{"compound": "Q³ α-cristobalite SiO2(101) surface (4.9 SiOH nm⁻²)", "system": "band of the bend of CH bonded to two C and Hf (mixed with the C-C stretch of CH bonded to two C and Hf; the 3rd highest in wavenumber of 5 such; 2 modes per cell) at the reacting site after the step O-H* + Hf(MeCp)2Me(OMe) → O-Hf(MeCp)2(OMe)* + CH4, lateral cell size 1.6 nm²", "method": "DFT (PBEsol)", "remark": "not checked against measurements; the product may have lower forms; rough, from few k-points", "IR band intensity per simulation cell (sum over both field directions parallel to the surface) [km/mol]": 8.0}